Computed values

Calculations on intermetallic LaAu3Sn2 (Immm) with DFT (r2SCAN) yield a K_0 of 79 GPa. Calculations on dilute-limit Al incorporation in intermetallic Co11Ga24Al (I4/mmm) with DFT (r2SCAN) (remark: with the Al on Ga) yield a dopant solution energy of -0.51 eV, an E_sol(dopant) at the solubility limit of 0.32 eV, a volume change per dopant atom of -0.1 Å³ and an E_b (solute–vacancy) of -0.12 eV.